With LDA, we obtain for V4ZnC2Sb (P-6m2, #187) a formation energy of -0.3 eV/atom.
With HSE06+D3(BJ), we obtain for Hf2Se4I3Br (P1, #1) a formation energy of -1.2 eV/atom.
With r²SCAN, we obtain for Pb2Hg2Zn3Te7 (R3m, #160) a formation energy of -0.3 eV/atom.
With r²SCAN+SOC, we obtain for Sn6Se2Te3S (C2, #5) a formation energy of -0.3 eV/atom.
Calculations on ZrPdNiGe (F-43m, #216) with mBEEF yield a formation energy of -0.6 eV/atom.
With LDA, we obtain for Sc2InAlGaN5 (Cm, #8) a formation energy of -1.3 eV/atom.
With HSE06, we obtain for TiSnO4 (I4_1md, #109) a formation energy of -2.4 eV/atom.
Calculations on CuGeF6 (P-1, #2) with r²SCAN+rVV10 (remark: doubtful: it includes the strain energy of another functional's geometry) yield a formation energy of -2.4 eV/atom.
Calculations on B19 MoPt with r²SCAN yield a formation energy of -0.3 eV/atom.
Calculations on SrAgSn (P6_3/mmc, #194) with PBEsol yield a formation energy of -0.5 eV/atom.
With PET-OMAD-S (machine-learned potential), we obtain for VMo (Pm-3m, #221) (periodic 1/1 multilayer) a formation energy of -0.1 eV/atom.
Calculations on Y2Sc6N (Fm-3m, #225) with WC (remark: doubtful: it includes the strain energy of another functional's geometry) yield a formation energy of -0.3 eV/atom.
Calculations on LaTi2Si4 (I4/mmm, #139) with SCAN (remark: doubtful: it includes the strain energy of another functional's geometry) yield a formation energy of -0.5 eV/atom.
Calculations on GaAlNP (P3m1, #156) with HSE06 yield a formation energy of -0.5 eV/atom.
With r²SCAN, we obtain for Y2SnMoO8 (I-4, #82) a formation energy of -2.9 eV/atom.
With r²SCAN, we obtain for Ca2YS3 (P-3m1, #164) a formation energy of -2.4 eV/atom.
With r²SCAN, we obtain for InAl5P3Sb3 (P3m1, #156) a formation energy of -0.4 eV/atom.
Calculations on ZnInF6 (R-3, #148) with r²SCAN+D3(BJ) yield a formation energy of -2.3 eV/atom.
Calculations on GaAl3As2PSb (Pm, #6) with r²SCAN+rVV10 (remark: doubtful: it includes the strain energy of another functional's geometry) yield a formation energy of -0.4 eV/atom.
With HSE06, we obtain for InB3P4 (P-4m2, #115) (remark: doubtful: it includes the strain energy of another functional's geometry) a formation energy of -0.2 eV/atom.
With r²SCAN, we obtain for LaAlBr6 (Fm-3m, #225) a formation energy of -1.7 eV/atom.
With LAK, we obtain for HfTaAu (P4/nmm, #129) a formation energy of -0.3 eV/atom.
With PBEsol, we obtain for Zr2TiHfN4 (P3m1, #156) a formation energy of -1.8 eV/atom.
Calculations on ScZnAsO (R-3m, #166) with PBEsol yield a formation energy of -1.7 eV/atom.
Calculations on Hf3ZrS8 (P2/m, #10) with r²SCAN yield a formation energy of -1.7 eV/atom.
With HSE06, we obtain for ScIn3AlN5 (R3m) a formation energy of -0.5 eV/atom.
Calculations on ZrW2C (P6_3/mmc, #194) with SCAN+rVV10 (remark: doubtful: it includes the strain energy of another functional's geometry) yield a formation energy of 0.1 eV/atom.
Calculations on CdPbBi2 (I-42d, #122) with HSE06 yield a formation energy of 0.1 eV/atom.
Calculations on Au2Ga2S3Se (C2, #5) with GAM yield a formation energy of -0.3 eV/atom.
With optB88-vdW, we obtain for RbZn2AlS4 (I-42m, #121) (remark: doubtful: it includes the strain energy of another functional's geometry) a formation energy of -1.1 eV/atom.
Calculations on LaAuPb (P6_3mc, #186) with PBEsol yield a formation energy of -0.7 eV/atom.
With BLYP, we obtain for Sc3Mn2Pd (P4/mmm, #123) (remark: doubtful) a formation energy of -0.3 eV/atom.